{"compound": "Mn2TiS6", "space_group": "C2/m", "system": "at 4 GPa", "method": "HSE06", "theoretical electronic band gap [eV]": 0.00}
{"compound": "MgNaAsO4", "space_group": "I-4", "method": "PBEsol", "electron band mass [m_e]": 0.48}
{"compound": "TaB12", "space_group": "Fm-3m", "method": "PET-OMat-S (machine-learned potential)", "remark": "without LO-TO splitting", "highest Γ-point phonon frequency [1/cm]": 1156}
{"compound": "GeSnC", "space_group": "Ima2", "method": "LDA", "DOS within ~0.2 eV of E_F [states/eV per atom]": 0.350}
{"compound": "Cr2GaNaO8", "space_group": "C2/m", "method": "HSE06", "theoretical electronic band gap [eV]": 3.68}
{"compound": "Al4In2Sb3As3", "space_group": "P3m1", "method": "PET-OMat-S (machine-learned potential)", "remark": "without LO-TO splitting", "highest Γ-point phonon frequency [1/cm]": 332}
{"compound": "YNi2Ga", "space_group": "P63/mmc", "system": "-4.5% biaxial strain in the (0001) plane", "method": "TPSS", "DOS within ~0.2 eV of E_F [states/eV per atom]": 0.623}
{"compound": "Cu4V3Ta", "space_group": "Pmm2", "method": "PET-OMat-S (machine-learned potential)", "V/N [Å3/atom]": 13.4}
{"compound": "ZnCo", "space_group": "P4/mmm", "method": "vdW-DF-cx", "DOS within ~0.2 eV of E_F [states/eV per atom]": 1.582, "Fermi velocity averaged over the Fermi surface [10⁵ m/s]": 2.275, "spin polarization near the Fermi level [%]": -78.83, "maximum local spin moment [Bohr magnetons]": 1.106}
{"compound": "YCu2O4", "space_group": "I41/a", "system": "+3% biaxial strain in the (001) plane, other dimensions held", "method": "r²SCAN", "mean nearest-neighbour distance [Å]": 1.979, "minimum distance from Cu to its nearest neighbors [Å]": 1.905, "maximum first-shell Cu–neighbour separation r_max [Å]": 1.917}
{"compound": "Mo2O3", "space_group": "R-3c", "system": "+2% uniaxial strain along [11-20]", "method": "HSE06", "theoretical electronic band gap [eV]": 0.00}
{"compound": "Sc3Y2Ga2N7", "space_group": "R3m", "system": "at 3 GPa", "method": "r²SCAN", "theoretical smallest direct gap [eV]": 1.414}